Computed values

When free holes in black P is calculated with HSE06 + SOC, the Seebeck coefficient at 600 K (doping 1e+18 per cm³) is 353 μV/K, the Seebeck coefficient at 600 K (doping 1e+19 per cm³) is 244 μV/K and the Seebeck coefficient at 600 K (doping 1e+20 per cm³) is 90 μV/K.
We ran r2SCAN + SOC on free holes in andalusite-type Al2GeO5 and found that its Seebeck coefficient at 900 K (doping 1e+18 per cm³) is 787 μV/K, its Seebeck coefficient at 900 K (doping 1e+19 per cm³) is 589 μV/K, its Seebeck coefficient at 900 K (doping 1e+20 per cm³) is 390 μV/K and its Seebeck coefficient at 900 K (doping 1e+21 per cm³) is 194 μV/K.
We ran r2SCAN meta-GGA on CaAs2O6 [P63/mcm] and found that its highest phonon frequency is 787 cm-1, its highest longitudinal phonon frequency at gamma is 787 cm-1, its mean phonon frequency is 437 cm-1, its Debye temperature of the mean phonon frequency is 839 K, its widest phonon gap is 12 cm-1 and its zero point energy is 81.3 meV/atom.
We ran r2SCAN meta-GGA on indium gallium oxide (InGa3O6) [Cm] and found that its electronic permittivity is 3.88, its ionic permittivity is 9.99, its refractive index is 1.97, its birefringence is 0.055, its reflectance below the gap is 0.107 and its electronic polarisability is 13.7 Å³ per formula unit.
We ran r2SCAN meta-GGA on Bi2ZnB2O7 [Pba2] (remark: without LO-TO splitting) and found that its top optical phonon is 1379 cm⁻¹.
When rubidium terbium cadmium telluride (RbTbCdTe3) [Cmcm] is calculated with r2SCAN and r2SCAN+rVV10, the static permittivity is 12.
We ran r2SCAN + SOC on free holes in gold aluminum telluride (AuAlTe2) [Ibam] and found that its Seebeck coefficient at 300 K (doping 1e+18 per cm³) is 403 μV/K, its Seebeck coefficient at 300 K (doping 1e+19 per cm³) is 213 μV/K, its Seebeck coefficient at 300 K (doping 1e+20 per cm³) is 68 μV/K and its Seebeck coefficient at 300 K (doping 1e+21 per cm³) is 27 μV/K.
When L12 MgAg3 [Pm-3m] is calculated with r2SCAN meta-GGA, the highest mode slope is 4.9 cm-1/GPa, the highest mode Gruneisen parameter is 1.98, the least Gruneisen parameter of modes from 50 cm-1 is 1.98 and the bulk modulus is 88 GPa.